DFT results

At the LDA level, Ga_Si (site 1 of 2) in orthorhombic silicon diarsenide (on 1 of 16 sublattice sites) (remark: doubtful: it includes the strain energy of another functional's geometry) shows a ΔE_sub of 0.08 eV.
According to r²SCAN, a thin film exposing the (10-10) face of Mo2VCsO8 (approximately 15 Å thick, with Cr on the outermost Mo sites) has an electronic density of states near the Fermi level (within about 0.2 eV) of 0.127 states/eV per atom, a spin polarization near the Fermi level of 100 % and a maximum site-projected spin moment of 1.471 μB.
According to HSE, GaInAsSb in P2221, orthorhombic has a calculated occupied-unoccupied gap of 0.169 eV.
At the LAK level, the (110) surface of CdSrRaSb2 in Cmc21, orthorhombic (thickness t = 9.4 Å) (remark: doubtful: it includes the strain energy of another functional's geometry) shows a specific surface energy of 0.65 J/m².